Calculated properties

Within HSEsol, rhombohedral Sb2Te3 in R-3m (remark: the highest polar mode's) is found to have an ω_TO(Γ) of 161 cm^-1.
Within r2SCAN+rVV10 with independent particles and G0W0's gap, zinc-blende GaSb in F-43m (on the r2SCAN+rVV10 structure) is found to have an ε_inf of 13.5. Experimentally, it has an electronic permittivity of 14.4 (cubic).